{"formula": "adsorbate-free Mo(110) against non-crystalline Si₃N₄ with 4.3 NH₂ and 4.3 NH per square nanometre", "case": "initial uptake of MoO2Br2 after the inhibitor (dimethylamino)trimethylsilane (100 Pa; a layer with a one-molecule gap in each cell wherever it stays), precursor at 10 Pa", "xc": "transition-state theory on optB88-vdW//r2SCAN+rVV10 (no better than guessing on published processes)", "remark": "r2SCAN+rVV10 missed its lab check on sticking probabilities; first steps on ideal surfaces, not a film's selectivity; one patch of a glass that a learned potential made; the slab has a lower form; this approach missed its lab check on selectivity; uptake on Mo(110) may be too high", "log10(R_Mo(110)/R_Si₃N₄) for uptake at 250 °C": 0.0, "log10(R_Mo(110)/R_Si₃N₄) for uptake at 400 °C": 0.0, "log10(R_Mo(110)/R_Si₃N₄) for uptake at 550 °C": 0.1}